- Ni$_3$Pt in P2/m: DFT-r2SCAN volume per atom 12 Å^3/atom